Within RPBE//rev-vdW-DF2, SiHBr₃ adsorbed on the Si-terminated HfSi(210) surface (b < c < a) (remark: the same calculation in rev-vdW-DF2 missed its lab check on binding energies; some starts fell apart, so it may be short-lived) is found to have a harmonic free energy of adsorption at 10 Pa (200 °C) of 0.50 eV, a harmonic free energy of adsorption at 10 Pa (300 °C) of 0.76 eV and a harmonic free energy of adsorption at 10 Pa (400 °C) of 1.01 eV.
Substitutional Y on the Si site (Y_{Si}) in β-silicon nitride (optimal growth conditions for doping, Y at -3.21 eV and Si at -1.6 eV on a chemical-potential scale where the pure elements are 0) was studied in r2SCAN with HSE06 band edges (remark: not converged with the cell's size; not checked against measurements), where its formation energy with Fermi level at valence band top (charge 0) equals 5.10 eV, its formation energy with Fermi level at valence band top (charge -1) equals 6.21 eV and its formation energy with Fermi level in mid gap equals 3.33 eV.
the Σ7(321)[-111] symmetric tilt GB of CsCl-type NiAl with P replacing Al (solute coverage of 1.09 nm⁻²) was studied in r²SCAN (remark: not checked against measurements), where its segregation energy from the same sort of site in bulk NiAl (negative if bound) (most stable site) equals -1.02 eV.
Within HSE, interstitial H near the interface of SiO2 on Si(001) (model 2) (0.1 Å into the Si from interface 2, bonded to 2 Si at charge +1, bonded to 1 Si at charge -1, Fermi level at the VBM of Si, against H2 molecules) (remark: one site in one model; its depth differs with its charge; not checked against measurements) is found to have a formation energy (charge -1) of 1.97 eV.